DFT results

At the LDA level, NbCo in No. 62 shows a D(E) averaged from about 0.2 eV below to about 0.2 eV above EF of 0.714 states/eV per atom.
According to PET-OMat-S (machine-learned potential), Sb substituting for Te (site 2 of 2) in Pt2S2SeTe in P3m1 (1 in 6) (remark: doubtful: it includes the strain energy of another functional's geometry) has a ΔE_sub of 0.10 eV.
At the r2SCAN level, Al substituting for Zn in Zn2MnPN4 in Fmm2 (1 in 8) shows a cell length a of 6.360 angstrom, a b-axis length of 6.358 angstrom, a lattice parameter c of 8.453 angstrom, a mean dopant–neighbour distance over the 4 closest atoms of 1.892 angstrom and a lattice volume change on a per-atom basis of 0.046 %.
According to r2SCAN, tin replacing rhodium in Sr₃InRhO₆ in No. 167 (1 in 4) has a cell length a of 9.713 angstrom, a lattice parameter c of 11.50 angstrom, a mean dopant–neighbour distance over the 6 closest atoms of 2.078 angstrom and a lattice volume change on a per-atom basis of 2.346 %.